First-principles data

Crystal; Method; High-frequency dielectric constant ε_∞ (r2SCAN)
B3 beryllium sulfide; r²SCAN; 4.93